DFT results

## silicon, zinc substitutional complexed with hydrogen at an interstitial site (Zn<sub>Si</sub>–H<sub>i</sub>), charge 0, spin 1/2, about C1 symmetry, nucleus: Si with 4 Si at 2.36 to 2.37 Å, 7.77 Å from the atom with the most spin
DD-PBE0 on HSE06 geometries results
remark: probably depends on the cell's size; the isotropic part lacks core polarization
isotropic ²⁹Si hyperfine coupling a: -6.42 MHz
axial ²⁹Si hyperfine coupling b (A∥ = a + 2b): -3.48 MHz

## beta-silicon nitride in No. 176, gallium on the silicon site (Ga<sub>Si</sub>), charge 0, spin 1/2, about Cs symmetry, nucleus: Si with 4 N at 1.72 to 1.77 Å, 1.77 Å from the atom with the most spin, mean of 2 alike
PBEsol on HSE06 geometries results
remark: the isotropic part lacks core polarization
isotropic ²⁹Si hyperfine coupling a: 16.3 MHz
axial ²⁹Si hyperfine coupling b (A∥ = a + 2b): 0.23 MHz

## zinc-blende silicon carbide, nitrogen on the carbon site complexed with a vacant silicon site (N<sub>C</sub>–Va<sub>Si</sub>), 3C polytype, charge 0, spin 3/2, about C3v symmetry, nucleus: Si with 4 C at 1.84 to 1.90 Å, 1.84 Å from the atom with the most spin, mean of 3 alike
DD-PBE0 on HSE06 geometries results
remark: a state with opposed spins is lower; not HSE06's ground state; the isotropic part lacks core polarization
isotropic ²⁹Si hyperfine coupling a: 10.2 MHz
axial ²⁹Si hyperfine coupling b (A∥ = a + 2b): 0.12 MHz

## alpha-quartz SiO2 in P3221, Ge on Si's site next to P on Si's site, charge 0, spin 1/2, about C1 symmetry, nucleus: Si with 4 O at 1.60 to 1.62 Å, 3.15 Å from the atom with the most spin
PBEsol on HSE06 geometries results
remark: this charge is never the stable one; the isotropic part lacks core polarization
isotropic ²⁹Si hyperfine coupling a: -19.6 MHz
axial ²⁹Si hyperfine coupling b (A∥ = a + 2b): -1.28 MHz

## disilicon dinitride oxide in No. 36, fluorine on the oxygen site complexed with hydrogen at an interstitial site (F<sub>O</sub>–H<sub>i</sub>), charge -1, spin 1/2, about Cs symmetry, nucleus: Si with 1 H at 1.76 Å, 3 N at 1.79 to 1.81 Å, 1 F at 1.90 Å and 1 Si at 2.47 Å, with the most spin, mean of 2 alike
DD-PBE0 on HSE06 geometries results
remark: this charge is never the stable one; the isotropic part lacks core polarization
isotropic ²⁹Si hyperfine coupling a: -275 MHz
axial ²⁹Si hyperfine coupling b (A∥ = a + 2b): -24.1 MHz